Calculated properties

Mo replacing Al at the coincidence-site interface joining the (110) face of NiAl to the (110) face of body-centred cubic Ta, interfacial solute density of one atom per 0.70 nm², 2:3 surface cells in coincidence at 0°, tantalum layer strained by 0.1% and 0.1%
functional: r2SCAN
remark: not checked against measurements; an idealized interface, with no sites tried inside the Ta; the conductor would break within itself first
E_seg^FS from substitutional bulk NiAl to the Ta fracture surface (negative = favorable): 1.38 eV